Calculated properties

gas-phase ligand exchange between RhF₆ and Zn(C₂H₅)₂ to form Rh(C₂H₅)F₅ and Zn(C₂H₅)F by ωB97X-D3(BJ) -> transition-state entropy at 298 K and 1 bar (relative to the separated reactants, quartet path, step 1 of 2) -118.0 J/(mol K), zero-point contribution to the transition-state enthalpy (relative to the separated reactants, quartet path, step 1 of 2) -15.4 kJ/mol
gas-phase oxidative addition of SiH₂Cl₂ to Ru(CH₂CHCH₂)₂ to form Ru(CH₂CHCH₂)₂(SiH₂Cl)Cl by ωB97X-D3(BJ) -> TS entropy at 298 K and 1 bar relative to separated reactants (singlet pathway, step 2 of 2) -198.0 J/(mol K), zero-point energy contribution to the transition-state enthalpy relative to the separated reactants (singlet pathway, step 2 of 2) 11.3 kJ mol⁻¹
ligand-exchange reaction Ni(CH₂CHCH₂)₂(g) + SiH₃N(CH₃)₂(g) → Ni(CH₂CHCH₂)(N(CH₃)₂)(g) + SiH₃CH₂CHCH₂(g) by ωB97X-D3(BJ) -> TS entropy at 298 K and 1 bar relative to separated reactants (singlet pathway, step 1 of 2) -209.1 J/(mol K), zero-point energy contribution to the transition-state enthalpy relative to the separated reactants (singlet pathway, step 1 of 2) 10.2 kJ mol⁻¹
gas-phase ligand exchange Pt(MeCp)(CH3)3 + Al(C2H5)3 → Pt(C2H5)(MeCp)(CH3)2 + Al(C2H5)2(CH3) by ωB97X-D3(BJ) -> TS entropy at 298 K and 1 bar relative to separated reactants (singlet pathway, step 2 of 2) -241.6 J/(mol K), zero-point energy contribution to the transition-state enthalpy relative to the separated reactants (singlet pathway, step 2 of 2) 13.1 kJ mol⁻¹
the gas-phase ligand exchange Rh(hfac)(CO)2 + AlCl3 → RhCl(CO)2 + Al(hfac)Cl2, hfac: hexafluoroacetylacetonate by ωB97X-D3(BJ) -> TS entropy at 298 K and 1 bar relative to separated reactants (singlet pathway, step 2 of 2) -187.3 J/(mol K), zero-point energy contribution to the transition-state enthalpy relative to the separated reactants (singlet pathway, step 2 of 2) 2.3 kJ mol⁻¹